{"formula": "dissociation of HCHO* into CH₂* and O* on the Si-terminated HfSi(210) surface (lattice parameters b < c < a)", "xc": "harmonic transition-state theory on r2SCAN+rVV10//rev-vdW-DF2", "remark": "the same calculation in rev-vdW-DF2 missed its lab check on barriers", "log10 of the forward rate constant in s⁻¹ at 200 °C": 4.8, "log10 of the forward rate constant in s⁻¹ at 300 °C": 6.3, "log10 of the forward rate constant in s⁻¹ at 400 °C": 7.4, "lg(k_rev/s⁻¹) at 300 °C, site-normalised, unit coverages": -9.6, "log10 of the reaction probability per gas-surface collision at 300 °C": 0.0}
{"formula": "reaction Al(N(CH3)2)2(MeCp)* → Al(N(CH3)2)2* + (MeCp)* on Al-terminated D023-ZrAl3(110)", "xc": "harmonic transition-state theory on RPBE//rev-vdW-DF2", "log10 of the forward rate constant in s⁻¹ at 200 °C": 9.0, "log10 of the forward rate constant in s⁻¹ at 300 °C": 9.6, "log10 of the forward rate constant in s⁻¹ at 400 °C": 10.1, "lg(k_rev/s⁻¹) at 300 °C, site-normalised, unit coverages": 1.8, "log10 of the reaction probability per gas-surface collision at 300 °C": -3.6}
{"formula": "reaction cyclo[C(CH3)N(CH3)SiN(CH3)]* → SiN(C(CH3)(NCH3))(CH3)* on Ni/Si-terminated NiSi(010) (axes b < a < c)", "xc": "harmonic transition-state theory on rev-vdW-DF2", "remark": "this method missed its lab check on barriers", "log10 of the forward rate constant in s⁻¹ at 200 °C": 10.9, "log10 of the forward rate constant in s⁻¹ at 300 °C": 11.3, "log10 of the forward rate constant in s⁻¹ at 400 °C": 11.5, "log10 kb(300 °C) in s⁻¹, backward reaction": 7.0}
{"formula": "the reaction TiCl4* + H* → TiCl3* + HCl* on Si/Ti-terminated Ti5Si3(0001)", "xc": "harmonic transition-state theory on RPBE//rev-vdW-DF2", "remark": "the program warned about an electronic state; a much lower path may exist; the path's real top is probably higher; only an estimate, as no saddle converged", "log10 of the forward rate constant in s⁻¹ at 200 °C, per site at unit coverages": -13.1, "log10 of the forward rate constant in s⁻¹ at 300 °C, per site at unit coverages": -8.3, "log10 of the forward rate constant in s⁻¹ at 400 °C, per site at unit coverages": -5.0, "lg(k_rev/s⁻¹) at 300 °C, site-normalised, unit coverages": 2.2}
{"formula": "CFO* dissociation to CF* + O* at the (111) surface of platinum", "xc": "harmonic transition-state theory on rev-vdW-DF2", "remark": "this method missed its lab check on barriers", "log10 of the forward rate constant in s⁻¹ at 200 °C": -11.9, "log10 of the forward rate constant in s⁻¹ at 300 °C": -7.8, "log10 of the forward rate constant in s⁻¹ at 400 °C": -4.9, "lg(k_rev/s⁻¹) at 300 °C, site-normalised, unit coverages": -2.6}
{"formula": "the reaction Al(Me-amd)(CH3)2* → Al(Me-amd)(CH3)* + CH3* on Al-terminated θ-CuAl2(001)", "case": "Me-amd: N,N'-dimethylacetamidinate", "xc": "harmonic transition-state theory on r2SCAN+rVV10//rev-vdW-DF2", "remark": "the same calculation in rev-vdW-DF2 missed its lab check on barriers; the barrier may be far too high, as the top wasn't joined to the reactant; no saddle, as the path falls straight to the products", "log10 of the forward rate constant in s⁻¹ at 200 °C": 7.4, "log10 of the forward rate constant in s⁻¹ at 300 °C": 8.1, "log10 of the forward rate constant in s⁻¹ at 400 °C": 8.6, "lg(k_rev/s⁻¹) at 300 °C, site-normalised, unit coverages": 8.2}
{"formula": "Al(CH₃)₃* ⟶ Al(CH₃)₂* + CH₃* on Al/Rh-terminated RhAl(110) with a prior CH₃ areal density of 7.9 per nm²", "case": "in-plane cell area 1.01 nm²", "xc": "harmonic transition-state theory on rev-vdW-DF2", "remark": "this method missed its lab check on clean surfaces' barriers; an adsorbed state may be short-lived; the barrier may be too high, as the path starts above the reactants' lowest state", "log10 of the forward rate constant in s⁻¹ at 200 °C": -7.2, "log10 of the forward rate constant in s⁻¹ at 300 °C": -4.3, "log10 of the forward rate constant in s⁻¹ at 400 °C": -2.3}
{"formula": "reaction Hf(CH3O)(MeCp)2(CH3)* → Hf(CH3O)(MeCp)2(CH2)* + H* on Hf/N-terminated HfN(100)", "xc": "harmonic transition-state theory on r2SCAN+rVV10//rev-vdW-DF2", "remark": "the same calculation in rev-vdW-DF2 missed its lab check on barriers", "log10 of the forward rate constant in s⁻¹ at 200 °C": 2.5, "log10 of the forward rate constant in s⁻¹ at 300 °C": 4.3, "log10 of the forward rate constant in s⁻¹ at 400 °C": 5.6, "lg(k_rev/s⁻¹) at 300 °C, site-normalised, unit coverages": 3.9, "log10 of the reaction probability per gas-surface collision at 300 °C": 0.0}
{"formula": "reaction WHCp2* → WH(Cp)* + (Cp)* on W(110)", "xc": "harmonic transition-state theory on rev-vdW-DF2", "remark": "this method missed its lab check on barriers; an adsorbate's ring lies on the surface, and has nearly left its metal", "log10 of the forward rate constant in s⁻¹ at 200 °C": 10.3, "log10 of the forward rate constant in s⁻¹ at 300 °C": 10.7, "log10 of the forward rate constant in s⁻¹ at 400 °C": 11.0}
{"formula": "reaction Mo(acac)3* → Mo(CH₃C(O)CC(CH₃)O)(acac)2* + H* on Mo(110) predosed with 4.6 CH₃ per nm²", "case": "1.75 nm² cell, acac: acetylacetonate", "xc": "harmonic transition-state theory on rev-vdW-DF2", "remark": "this method missed its lab check on clean surfaces' barriers; may be too fast, as any rise to the separated fragments isn't counted", "log10 of the forward rate constant in s⁻¹ at 200 °C": 8.0, "log10 of the forward rate constant in s⁻¹ at 300 °C": 9.0, "log10 of the forward rate constant in s⁻¹ at 400 °C": 9.6}
{"formula": "step Ru(acac)2(CO)₂* → Ru(CH₃C(O)CHC(CH₂)O)(acac)(CO)₂* + H* on the (0001) face of ruthenium precovered by 15.7 Zn atoms per nm²", "case": "1.59 nm² cell, acac: acetylacetonate", "xc": "harmonic transition-state theory on RPBE//rev-vdW-DF2", "remark": "may be too fast, as any rise to the separated fragments isn't counted; the reactant is unbound in this method, so this means little", "log10 of the forward rate constant in s⁻¹ at 200 °C": -16.6, "log10 of the forward rate constant in s⁻¹ at 300 °C": -11.6, "log10 of the forward rate constant in s⁻¹ at 400 °C": -8.1}
{"formula": "elementary step SiI₂N(CH₃)₂* → N(CH₃)₂* + SiI₂* over silicon-terminated ZrSi₂(021) indexed with c < a < b", "xc": "harmonic transition-state theory on optB88-vdW//rev-vdW-DF2", "remark": "the same calculation in rev-vdW-DF2 missed its lab check on barriers; the barrier may be too low, as DFT didn't follow the whole path", "log10 of the forward rate constant in s⁻¹ at 200 °C": 9.2, "log10 of the forward rate constant in s⁻¹ at 300 °C": 9.9, "log10 of the forward rate constant in s⁻¹ at 400 °C": 10.4, "lg(k_rev/s⁻¹) at 300 °C, site-normalised, unit coverages": 4.9}
{"formula": "CH₃N(CH₂)CH₂* → CH₃N(CH)CH₂* + H* on the Al-terminated NiAl(100) surface", "xc": "harmonic transition-state theory on RPBE//rev-vdW-DF2", "log10 of the forward rate constant in s⁻¹ at 200 °C": 4.5, "log10 of the forward rate constant in s⁻¹ at 300 °C": 6.2, "log10 of the forward rate constant in s⁻¹ at 400 °C": 7.4, "lg(k_rev/s⁻¹) at 300 °C, site-normalised, unit coverages": 5.2}
{"formula": "the reaction RuH2(PF3)2* → RuH(PF3)2* + H* on Al/Ru-terminated RuAl(110)", "xc": "harmonic transition-state theory on r2SCAN+rVV10//rev-vdW-DF2", "remark": "the same calculation in rev-vdW-DF2 missed its lab check on barriers; a bond is so stretched that an adsorbate may be little more than its pieces; a ligand is bound by another atom than usual; the slab's lower magnetic state isn't used", "log10 of the forward rate constant in s⁻¹ at 200 °C": 10.8, "log10 of the forward rate constant in s⁻¹ at 300 °C": 11.2, "log10 of the forward rate constant in s⁻¹ at 400 °C": 11.4}
{"formula": "the reaction RhCp(CO)2* → Rh(CO)2* + (Cp)* on Rh(100)", "xc": "harmonic transition-state theory on r2SCAN+rVV10//rev-vdW-DF2", "remark": "the same calculation in rev-vdW-DF2 missed its lab check on barriers; an adsorbate's ring lies on the surface, and has nearly left its metal", "log10 of the forward rate constant in s⁻¹ at 200 °C": 9.7, "log10 of the forward rate constant in s⁻¹ at 300 °C": 10.3, "log10 of the forward rate constant in s⁻¹ at 400 °C": 10.8}
{"formula": "reaction Ir(EtCp)(chd)* + O* → Ir(chd)* + cyclo[C(CH2CH3)(O)CHCHCHCH]* on Ir(111) precovered with 5.0 O per nm²", "case": "1.61 nm² cell, chd: 1,3-cyclohexadiene", "xc": "harmonic transition-state theory on r2SCAN+rVV10//rev-vdW-DF2", "remark": "the same calculation in rev-vdW-DF2 missed its lab check on clean surfaces' barriers; an adsorbed state may be short-lived; the path may rise further; only an estimate, as no saddle converged; may be too fast, as any rise to the separated fragments isn't counted", "log10 of the forward rate constant in s⁻¹ at 200 °C, per site at unit coverages": 1.2, "log10 of the forward rate constant in s⁻¹ at 300 °C, per site at unit coverages": 3.0, "log10 of the forward rate constant in s⁻¹ at 400 °C, per site at unit coverages": 4.3}